First-principles data

Crystal, Symmetry, System, Theory, Remark, Result
SnCr8Cu3S16, No. 160, T = 300 K, r²SCAN, "metallic, and in good metals electrons carry most of the heat; the lattice part leaves out scattering by electrons, so may be too high", lattice thermal conductivity within one 100 nm grain (a) 5.1 W/(m K); lattice thermal conductivity within one 100 nm grain (b) 5.1 W/(m K); lattice thermal conductivity within one 100 nm grain (c) 4.8 W/(m K)
CuCdAlTe3, Cm, holes, HSE06 with spin–orbit coupling, -, Seebeck coefficient at 600 K (doping 1e+18 per cm³) 527 μV/K; Seebeck coefficient at 600 K (doping 1e+19 per cm³) 334 μV/K; Seebeck coefficient at 600 K (doping 1e+20 per cm³) 171 μV/K; Seebeck coefficient at 600 K (doping 1e+21 per cm³) 57 μV/K
SrGe3S4, No. 6, T = 600 K, r²SCAN, -, cubic forces at classical thermal displacements percent of harmonic 28; four phonon percent of heat carrying phonons scattering 19; tunnelling percent of conductivity 23
Sn4CaTe5, No. 139, electron carriers, r²SCAN with spin–orbit coupling, "The undoped crystal's own electrons and holes change the coefficient by 10 μV/K or more up to 10¹⁹ per cm³ at 600 K and up to 10²⁰ at 900 K, and the second set's often at heavier doping and lower temperature too. Those values, of which some even have their sign reversed, hang on the gap, and on giving electrons and holes the same relaxation time. r2SCAN usually makes a gap too narrow. HSE06 gives these bands a gap of 0.32 eV", highest power factor over relaxation time (300 K) 17 ×10¹⁰ W/(m K² s); highest power factor over relaxation time (600 K) 67 ×10¹⁰ W/(m K² s); highest power factor over relaxation time (900 K) 140 ×10¹⁰ W/(m K² s)
zinc telluride (ZnTe), No. 186, -, r²SCAN+rVV10, -, mean phonon frequency (Zn) 141 cm-1; mean phonon frequency (Te) 116 cm-1
InPtTh, No. 189, -, PBEsol with spin–orbit coupling, -, plasma energy (a) 2.1 eV; plasma energy (c) 3.5 eV
calcium nitride chloride (Ca2NCl), No. 166, T = 300 K, r²SCAN, -, lattice thermal conductivity 7.3 W/(m K); isotopically pure lattice thermal conductivity 7.6 W/(m K); lattice thermal conductivity in 100 nm grains 5.9 W/(m K); lattice thermal diffusivity 3.8 mm²/s; isochoric heat capacity 1.94 MJ/(m³ K); heat capacity weighted anharmonic linewidth percent of frequency 1.9
Ti2SrBaN4, No. 99, -, HSE06 with spin–orbit coupling, -, undoped Seebeck coefficient (900 K) -491 μV/K